First-principles data

PBEsol run on GaVC2 in P3m1, +4.5% uniaxial strain along [0001] finished: average transverse strain = -0.961 %
rev-vdW-DF2 run on TiPtS2Se2 in P3m1 finished: D_calc = 6.159 g/cm³, average nearest-neighbor distance ⟨dNN⟩ = 2.461 Å, length of lattice vector a = 3.560 Å, unit-cell parameter c = 11.42 Å, average distance from the Ti site to its 6 nearest neighbors = 2.514 Å
PBEsol run on tetragonal ordered Zr0.5Ti0.5O2 in P-4m2, external pressure of 10 GPa (remark: doubtful) finished: conduction-band effective mass = 0.93 m_0
B3PW91 run on trigonal ordered Hg0.5Cd0.5S0.75Se0.25 in P3m1, -1.5% (11-20) biaxial strain, out-of-plane dimension fixed finished: calculated energy gap = 0.89 eV
PBEsol run on MgZnSnGeO6 in R3, at 6 GPa finished: calculated smallest valence-to-conduction band gap at the same k-point = 2.672 eV
PET-OMAD-S (machine-learned potential) run on delta-MoN in P6_3mc, (0001)-plane biaxial strain: -1% finished: E_strain = 3.310 meV atom⁻¹, mean biaxial stress (tension positive) = -5.541 GPa
SevenNet-l3i5 (machine-learned potential) run on trigonal TaMoN in P3m1 finished: C44 = 71.56 GPa, Poisson's ratio (Voigt–Reuss–Hill average) = 0.380, polycrystalline longitudinal elastic wave velocity vl = 5.390 km s⁻¹, S-wave velocity of the polycrystalline material = 2.369 km s⁻¹, ΘD (elastic) = 340.7 K
mBJ run on Li3Bi in P63/mmc, +2.4% uniaxial strain along [11-20], other dimensions held finished: calculated smallest valence-to-conduction band gap at the same k-point = 1.550 eV
PBEsol run on tetragonal SrTiO3 in P4/mbm, +1.6% (110) biaxial strain, out-of-plane dimension fixed finished: average nearest-neighbor distance ⟨dNN⟩ = 2.125 Å, minimum first-shell coordination distance d_min of O = 1.948 Å, longest O bond length in the first coordination shell = 1.979 Å
r2SCAN run on anatase TiO2 in I4_1/amd finished: calculated smallest valence-to-conduction band gap at the same k-point = 2.830 eV [experiment: smallest direct gap = 3.5 eV (anatase)]
PET-OMat-S (machine-learned potential) run on orthorhombic ZrTa2WC4 in Cmmm, (010)-plane biaxial strain: +2% finished: V/N = 11.8 Å3/atom
BLYP run on hexagonal ordered InGa0.5Al0.5S3 in P-6m2 (remark: doubtful: it includes the strain energy of another functional's geometry) finished: enthalpy of formation = -0.56 eV atom⁻¹
PET-MAD-S 1.6 (machine-learned potential) run on rhombohedral ordered PbS0.5Se0.5 in R-3m, (0001)-plane biaxial strain: -0.75% finished: lowest zone-center optical phonon frequency (negative if imaginary) = 46.44 1/cm
rigid-ion Morse (force field) run on trigonal ordered Mg0.5Zn0.5O in P3m1 finished: V/N = 11.8 Å3/atom
PBEsol run on matlockite-type CaFI in P4/nmm (remark: doubtful) finished: directionally averaged hole effective mass (harmonic mean) = 0.811 m_0
PBE run on tetragonal NbP in I4_1md, (001)-plane biaxial strain: -3% finished: E_strain = 34.26 meV atom⁻¹, mean biaxial stress (tension positive) = -11.44 GPa